## Cd11Zn4HfTe16 (space group #121)
HSE06 results
calculated band gap E_g: 0.00 eV